Simulation summary

According to harmonic transition-state theory on RPBE//rev-vdW-DF2, the reaction RuO(dmbd)* → Ru(dmbd)* + O* on Ru(10-15) (dmbd: 2,3-dimethylbutadiene) (remark: the barrier may be too low, as DFT didn't follow the whole path) has a log10 k_fwd (s⁻¹) at 200 °C of 9.1, a log10 k_fwd (s⁻¹) at 300 °C of 9.8, a log10 k_fwd (s⁻¹) at 400 °C of 10.3 and a lg(k_rev/s⁻¹) at 300 °C, site-normalised, unit coverages of 5.3.